Computed values

crystal, case, method, remark, result
product complex for the gas-phase ligand-exchange reaction IrF6 + AlH3 → IrHF5 + AlH2F, quartet state, ωB97X-D3(BJ), a structure keeps a stray imaginary mode, "entropy relative to the separated reactants at 298 K and 1 bar -107.4 J/(mol K); r(F-Al) for the shorter additional inter-reactant bond 1.76 Å; Mayer BO (F-Al, shorter additional reactant–reactant bond) 0.76; d(F–Al) of the longer extra bond linking the two reactants 1.88 Å; F-Al Mayer bond index for the longer of the additional bonds between the reactant fragments 0.54; Hirshfeld partial charge summed over the first reactant's atoms -0.46 e"
the reactant complex of the gas-phase reaction HfI4 + Si(OOH)(OSiH3)3 → Hf(OOSi(OSiH3)3)I3 + HI, singlet; second reactant: a molecular model of a hydroperoxide; surface modeled: silica, ωB97X-D3(BJ), -, "entropy relative to the separated reactants at 298 K and 1 bar -217.1 J/(mol K); r(Hf-O) for the shorter additional inter-reactant bond 2.32 Å; Mayer BO (Hf-O, shorter additional reactant–reactant bond) 0.34; d(Hf–O) of the longer extra bond linking the two reactants 2.34 Å; Hf-O Mayer bond index for the longer of the additional bonds between the reactant fragments 0.28; Hirshfeld partial charge summed over the first reactant's atoms -0.15 e"